DFT results

AcPa₃O₈ [R3̄m] was studied in DFT-r2SCAN, where its formation energy per atom equals -3.88 eV atom⁻¹.
Within DFT-r2SCAN, Ca₅CuAg₄ [P4/mmm] is found to have a DOS at E_F of 0.78 per eV per atom.
Mg₂IrGa [P6₃/mmc] was studied in DFT-r2SCAN, where its V_zz at the Mg nucleus equals -0.83 ×10²¹ V/m², its η of the EFG at Mg equals 0.00, its size of the Mg NMR quadrupolar coupling C_Q equals 3.99 MHz, its highest-frequency Mg NQR line equals 1.20 MHz, its V_zz at the Ga nucleus equals 15.9 ×10²¹ V/m² and its η of the EFG at Ga equals 0.00.
VWCr₂ [Fm3̄m] was studied in DFT-r2SCAN, where its cell volume per atom equals 13.2 Å³/atom.
Within DFT-r2SCAN, AmS₂O₉ [P1̄] is found to have an energy above the convex hull of 71 meV atom⁻¹, a cohesive energy (E_coh) of 4.46 eV atom⁻¹, a calculated density of 4.48 g/cm3 and a formation energy with SOC of -1.690 eV atom⁻¹.
SiO₂ [Imma] was studied in DFT-r2SCAN, where its electron DOS effective mass equals 0.63 m_e, its CB effective density of states at 300 K equals 1.3e+19 cm⁻³, its energy offset of the second conduction band from the first equals 2.67 eV, its effective hole mass equals 1.9 m_e, its DOS effective mass m*_DOS (holes) equals 4.1 m_e and its VB effective density of states at 300 K equals 2.1e+20 cm⁻³.
Within r²SCAN + spin-orbit coupling, Sr₃Os₂O₁₀ [C2/m] is found to have a SOC-induced valence-band spin splitting of 0.00 meV, a spin-splitting parameter α of the valence band of 0.00 eV Å, a magnitude of the conduction-band spin splitting of 0.00 meV and a spin-splitting coefficient α_CB of 0.00 eV Å.
Within DFT-r2SCAN, Ti3SnH2 [Ama2] is found to have a calculated bandgap energy of 0.00 eV.
Within r²SCAN+rVV10 shifted to the HSE06 gap, AgPuBr₅ [C2/c] is found to have a n at 589 nm along the indicatrix axis 7° from the crystallographic c axis of 2.17, a refractive index for 589 nm light polarised parallel to the b-axis of 2.17 and a refractive index at 589 nm nearly parallel to a* of 2.34.
Zr2Pt3 [Cmcm] was studied in DFT-r2SCAN, where its mean net atomic charge of Zr from Bader analysis equals 1.84 e and its mean net atomic charge of Pt from Bader analysis equals -1.23 e.
Within r²SCAN+rVV10, Hg₂AsCl₂ [C2/m] is found to have a mean net atomic charge of Hg from Bader analysis of 0.54 e, a mean net atomic charge of As from Bader analysis of 0.08 e and a mean net atomic charge of Cl from Bader analysis of -0.58 e.
Within DFT-r2SCAN, HfNiAl₂ [P4/mmm] is found to have a ħω_p (intraband, unscreened) of 5.13 eV, a minimum principal-axis bare plasma energy ħω_p,min of 4.90 eV, a lowest volume plasmon energy E_p of 17.81 eV, a plasmonic quality factor −ε_1/ε_2 at 633 nm of 0.02, a solar absorptance at zero transmittance of 42 % and a visible transmittance T_vis at a film thickness of 10 nm of 26 %.
Within r²SCAN+rVV10, Tl₅BiSe₄ [C2/m] is found to have an effective mass of electrons of 0.25 m_e.
Within DFT-HSE06, AgIr(SO₄)₂ [C2/m] is found to have a calculated bandgap energy of 3.63 eV.
Sc₂RuAu [P4/mmm] was studied in DFT-r2SCAN, where its bulk resistivity times mean free path along the axis where the product is largest equals 13.4 ×10⁻¹⁶ Ω m².
Within r²SCAN+U+rVV10, MnGa₂Br₄Cl₄ [C2/m] is found to have a m_e* at 10° from the (100) plane normal of 0.43 m_e, an electron effective mass at 10° from the c axis of 0.71 m_e and an effective mass of electrons along the crystallographic b axis of 0.80 m_e.